DFT results

Pd9 Pt1 Sn2 [P4/mmm], In_{Sn} defect, 1 out of 4; r2SCAN+SOC; electronic density of states near the Fermi level (within about 0.4 eV): 0.826 states/eV per atom
Ag1 As1 Ca1 O4 [I-4]; HSE06; computed smallest direct gap: 3.622 eV
Bi2 Li3 Tb1 [P-3m1]; PBEsol; electronic density of states near the Fermi level (within about 0.2 eV): 1.280 states/eV per atom; spin polarization near the Fermi level: -93.78 %; largest local magnetic moment (spin contribution): 5.796 μ_B
O5 Ti2 V1 [C2/c]; vdW-DF-cx (remark: doubtful: the moment doesn't fit the electron count, so bands are partly filled on this k-mesh); computed energy gap between occupied and unoccupied states: 0.000 eV
Ca2 La1 Ni1 (110) surface [P4mm], 7.5 Å thick layer; r2SCAN; electron work function: 2.9 eV
Ir7 Rh1 [Fm-3m]; r2SCAN; lattice parameter a: 7.677 Å
Mn2AuC [R-3m]; PBEsol; computed energy gap: 0.0 eV
Cr3 Rh4 [C2/m]; r2SCAN; electronic density of states near the Fermi level (within about 0.4 eV): 1.143 states/eV per atom; G_VRH: 115.7 GPa; modulus of elasticity (Hill average): 303.2 GPa; isotropic Poisson ratio (VRH): 0.310
ordered CdS0.5Se0.5 [I-42d]; PBEsol; compression modulus: 57 GPa
In3 Mg1 Pr1 Pt1 [Pmma]; PBEsol; cell volume per atom: 22 Å³ per atom
Au4Si [I-42m], (110) surface, 12.0 Å film; r2SCAN; surface energy γ: 0.9 J/m^2
Ba5 Bi5 Ga2 [C2/m]; HISS; electronic density of states near the Fermi level (within about 0.4 eV): 0.319 states/eV per atom
Ba1 Cl4 Pd1 (010) surface [Pbcn], 6.2 Å thick layer; HSE06; electron affinity: 3.8 eV
Ag1 Au2 Rb1 Se2 [C2/m]; vdW-DF (remark: doubtful: it relaxed to a cell whose proportions differ from the given one's by over 8%); computed energy gap: 1.6 eV
Cd1 Pb1 S2 Se2 Sn2 [C2/m]; PBEsol; G_VRH: 24.99 GPa; modulus of elasticity (Hill average): 65.73 GPa; highest Γ-point phonon frequency of the simulation cell: 217.0 cm^-1; isotropic Poisson ratio (VRH): 0.315; isotropic aggregate VP: 3.760 km s⁻¹; polycrystalline shear wave velocity: 1.953 km s⁻¹
Mn2 Nb1 Zr1 [Fm-3m]; SevenNet-l3i5 (machine-learned potential); lowest zone-centre optic mode frequency (negative when imaginary): 103.0 cm^-1
BeZn3S2Se2 [R3m], (11-20) surface, 5.7 Å film; HSE03; computed energy gap: 3.1 eV
Ni7 Pt3 [Pmm2]; HSE06; electronic density of states near the Fermi level (within about 0.2 eV): 0.328 states/eV per atom; spin polarization near the Fermi level: -23.86 %; largest local magnetic moment (spin contribution): 1.270 μ_B
Ba1 I1 La1 O2 [I4mm]; PBEsol; G_VRH: 19.13 GPa; modulus of elasticity (Hill average): 49.18 GPa; c11: 94.39 GPa; c12: 29.69 GPa; c13: 19.90 GPa; c33: 43.88 GPa
Ag3CuAl3 [I4mm], Co substituting for Ag (next to 4 Ag, 5 Al and 4 Cu), 1 in 15; MACE-MPA-0 (machine-learned potential); energy of substitution: -0.2 eV
Be1 Li1 N1 (001) surface [P21/c], 11.8 Å thick layer; HISS (remark: doubtful: it includes the strain energy of another functional's geometry); surface energy γ: 2.8 J/m^2
Ga2 N1 P1 [Cm]; LDA (remark: doubtful: it includes the strain energy of another functional's geometry); enthalpy of formation: -0.3 eV per atom
C2 Si1 Zr3 [P63/mmc], Ga_{Si} defect, 1 out of 8; r2SCAN; electronic density of states near the Fermi level (within about 0.4 eV): 0.267 states/eV per atom
Au4 Ca2 Mg1 Sr1 (10-10) surface [R-3m], 4.3 Å thick layer; r2SCAN; electron work function: 2.6 eV
perovskite LuGaO3 [Pnma], (100) surface, 8.3 Å film; PBEsol; computed smallest direct gap: 2.434 eV
C12 Mg7 Re1 [Cm], dopants far apart; SevenNet-0+D3(BJ) (machine-learned potential); binding energy Eb of the defect pair (negative for attraction): -0.787 eV
As1 Cu1 F5 [C2/c], two-dimensional structure, 1-layer; HSEsol (remark: not the ground state); valence band maximum below the vacuum level: 9.5 eV
Ba1 Ga2 Pt2 Sr1 (11-20) surface [P-3m1], 10.9 Å thick layer; optB88-vdW; electron work function: 3.3 eV
wurtzite ZnSe [P63mc], Ag substituting for Zn, 1 in 18; PBEsol (remark: doubtful); cell spin magnetic moment: 0.205 μ_B; largest local magnetic moment (spin contribution): 0.028 μ_B
Al3 Ga3 In2 P8 [Pm], neutral Ga_{In} defect (site 1 of 2), 32-atom cell, μi = μi(pure element); r2SCAN+rVV10; ΔEf: -0.3 eV
MgHg3Te4 [P-43m], Ga substituting for Hg, 1 in 12; r2SCAN; lattice parameter a: 6.540 Å; average distance from the dopant site to its 4 nearest neighbors: 2.681 Å; relative change in volume per atom: -0.186 %
Au1 Ba1 Sc1 Te3 (110) surface [P21/m], 11.5 Å thick layer; PBEsol; surface energy γ: 0.4 J/m^2